Computed values

Q: What does PBEsol give for a 2D slab of ZrSe2 (zirconium diselenide)?
A: The IP is 5.52 eV.

Task: estimate the PBE result for Al2B3N4P [Imm2, No. 44] (sheared by +3.38% between the [001] and [100] axes).
Answer: total energy per atom referenced to zero strain 6.435 meV per atom and tangential stress 6.842 GPa